Calculations on VBaO₂H (P4/mmm) with HSE yield an E_f of -2.26 eV atom⁻¹. Calculations on Hg₂CdMgSe₄ (P1̄) with r²SCAN yield an electron effective mass m* of 0.32 m₀. Calculations on Ga₃In₂P₂Sb₃ (R3m) with GGA-PBEsol yield an E_f of -0.11 eV atom⁻¹. With optB88-vdW, we obtain for K2VCl3F (Immm) (no spin) an atomic volume of 22.0 A^3/atom.